Within DD-RSH-CAM, NaAlSiS4 (I-4) is found to have a computed excess of the least direct gap over the band gap by DD-RSH-CAM of 0.02 eV.